Simulation summary

Q: What does transition-state theory on HSE06-D3(BJ)//r²SCAN+rVV10 with a ωB97M-V cluster correction give for the etch step (*O)2Si(OH)2 + H2O(g) + H2O(g) → (*O)Si(OH)3 + *OH + H2O(g) (H2O breaking the Si-O back bond, with a second H2O as the proton's relay; once the site has reacted with 1 H2O) on amorphous SiO₂ with a surface OH concentration of 4.1 × 10¹⁴ cm⁻² (Si site with initial Si-O bond lengths of 1.61, 1.63, 1.63 and 1.63 Å, cleavage of the 1.63 Å bond, 1.45 nm² surface cell) (remark: r2SCAN+rVV10 missed its lab check on barriers; a barrierless path may exist; one patch of a glass that a learned potential made; one site of one small amorphous model; the surface is metastable, as it has a lower form)?
A: The log10 of the rate constant of crossing the barrier in s⁻¹ (from the adsorbed state, 25 °C) is -11.8, the log10 of the rate constant of crossing the barrier in s⁻¹ (from the adsorbed state, 250 °C) is -1.5 and the log10 of the rate constant of crossing the barrier in s⁻¹ (from the adsorbed state, 600 °C) is 4.0.

Q: What does r²SCAN give for Gd/Ta-codoped ZrO₂ in the antipolar Pbca phase, 12.5 cation% Gd and 12.5 cation% Ta (unstressed, disorder represented by a single Zr₂₄Gd₄Ta₄O₆₄ quasirandom cell) (remark: not checked against measurements)?
A: The shortest edge of the pseudocubic cell is 5.071 Å, the middle edge of the pseudocubic cell is 5.126 Å and the longest edge of the pseudocubic cell is 5.281 Å.